Computed values

formula  space group  case  method  result
AuGa₆Ru₅  Immm  -  PBEsol  volume 13.7 Å³/atom
CuPt₂  -  slab model of the (001) surface, thickness ~11 Å, Ni replacing the outermost Pt atoms  LDA  net moment 0.25 μB/atom